Compound, Case, Method, Zr(central)–N(leaving) Wiberg index, Intrinsic atomic orbital partial charge on the central zirconium atom [e], q_IAO(leaving N) [e]
second intermediate in the aqueous cleavage of the Zr-N bond of Zr(OH)3-NHZr(OH)3 (a cluster model of the oxidised surface of a nitride of Zr) by H2O2 (keeping its O-O bond), "3 further explicit waters, etchant at 1 mol/L, a path on which the metal first binds the new group; at this point: with the bond whole and a new group other than water on the metal", ωB97M-V/SMD//B3LYP-D4, 0.39, 1.68, -0.97
third transition state in the aqueous cleavage of the Zr-N bond of ZrF3-NHZr(OH)3 (a cluster model of the oxidised surface of a nitride of Zr) by HF2⁻, "3 further explicit waters, etchant at 1 mol/L, a path on which the metal first binds the new group; at this point: Zr-N breaks", ωB97M-V/SMD//B3LYP-D4, 0.05, 1.97, -1.00